{"compound": "Sc2Y", "space_group": "I4/mmm", "method": "r²SCAN", "average DOS within approximately ±0.2 eV of the Fermi level [states/eV per atom]": 1.892, "average Fermi velocity [10⁵ m/s]": 2.282, "ħω_p (directional average) [eV]": 3.388, "free-carrier plasma energy in the ab plane [eV]": 3.622, "ħω_p,c [eV]": 2.865, "orientationally averaged ρλ figure of merit [10⁻¹⁶ Ω m²]": 11.11}
{"compound": "ordered YP₀.₂₅Sb₀.₇₅", "space_group": "Cmmm, no. 65", "system": "same cell size and shape as Sc₄PSb₃", "method": "r²SCAN", "average DOS within approximately ±0.2 eV of the Fermi level [states/eV per atom]": 0.119}
{"compound": "CoSrZn₆", "space_group": "P4/mmm, no. 123", "method": "HSE06", "average DOS within approximately ±0.2 eV of the Fermi level [states/eV per atom]": 0.419, "spin polarization around the Fermi energy [%]": -0.22, "largest single-site spin moment (m_max) [Bohr magnetons]": 1.991}
{"compound": "GeW₃", "space_group": "P4/mmm, no. 123", "system": "same cell size and shape as V₃Ge", "method": "LDA", "average DOS within approximately ±0.2 eV of the Fermi level [states/eV per atom]": 0.659, "average Fermi velocity [10⁵ m/s]": 5.395}
{"compound": "Cu₄NbZn", "space_group": "F-43m, no. 216", "method": "PBEsol+SOC", "average DOS within approximately ±0.2 eV of the Fermi level [states/eV per atom]": 0.846}
{"compound": "CaPt₂SnTi", "space_group": "I-4m2, no. 119", "method": "HISS", "average DOS within approximately ±0.2 eV of the Fermi level [states/eV per atom]": 0.538}
{"compound": "CuRhScZr", "space_group": "F-43m, no. 216", "system": "under biaxial strain of +0.75% in the (001) plane", "method": "HISS", "average DOS within approximately ±0.2 eV of the Fermi level [states/eV per atom]": 0.529, "average Fermi velocity [10⁵ m/s]": 5.373, "E_strained − E_unstrained [meV per atom]": 1.179, "average in-plane stress (tensile positive) [GPa]": 1.556}
{"compound": "Cu₂Li₃Zr₃", "space_group": "P-62m, no. 189", "method": "PBEsol", "average DOS within approximately ±0.2 eV of the Fermi level [states/eV per atom]": 0.865}